Computed values

According to HSE06 hybrid DFT, carbon replacing oxygen next to chlorine replacing oxygen (C$_\text{O}$–Cl$_\text{O}$) in β-Ga$_{2}$O$_{3}$ (charge 0, spin 1/2, on the O site with 3 Ga at a mean 1.91 Å and the O site with 4 Ga at a mean 2.01 Å, about Cs symmetry, nucleus: O with 3 Ga at 1.83 to 1.96 Å, 2.98 Å from the atom with the most spin, mean of 2 alike) (remark: this charge is never the stable one) has an isotropic ¹⁷O hyperfine coupling a of -24.3 MHz, an axial ¹⁷O hyperfine coupling b (A∥ = a + 2b) of -6.34 MHz, a quadrupole coupling eQVzz/h of ¹⁷O of 5.47 MHz, a field-gradient asymmetry η of 0.38, a net spin on the atom (in its Voronoi cell) of 0.037 electrons and a net s spin on the atom (in its PAW sphere) of 0.003 electrons.